DFT results

[AK13] Ga1 O4 Ta1 [C2/m] (remark: doubtful): hole mass (harmonic mean over directions) = 2.737 m_e
[GGA-PBEsol] NaAg3TiSe4 [P-43m]: hole mass (harmonic mean over directions) = 0.567 m_e, shear modulus (Hill average) = 7.62 GPa, Young's modulus (Hill average) = 21.36 GPa, elastic constant C11 = 57.04 GPa, elastic constant C12 = 26.10 GPa